formula	space group	system	functional	remark	density of electronic states g(E) within roughly 0.2 eV on either side of the Fermi level [states/eV per atom]
CuRh2Pt	I4/mmm	-	HSE06	doubtful: the average over energy may be far from the value at the Fermi level itself, and can even change the other way	0.698
ruthenium tantalum niobium nitride Ru$_2$TaNbN$_4$	P3m1, trigonal	lattice parameters set to Ti$_2$TaNbN$_4$ values	rSCAN	-	0.483